PBE+D3(BJ) predicts that Nb on the Sn site (site 2 of 2) in SnSSe (space group #156) (doped with 12.5% niobium) has a lattice parameter a of 3.755 Å, a lattice parameter c of 11.71 Å, a mean distance between the dopant and its 6 nearest neighbours of 2.565 Å and a relative change in mean atomic volume of -0.603 %.

GGA-PBEsol gives BaZnO2 (space group #152) a lattice parameter a of 5.879 Å, a lattice parameter c of 6.717 Å, a mass density of 5.815 g/cc, an average nearest-neighbor distance ⟨d_NN⟩ of 2.105 Å and a shortest interatomic contact of 1.922 Å. Experiment gives it a = 5.927 Å (hexagonal, distorted low-quartz type).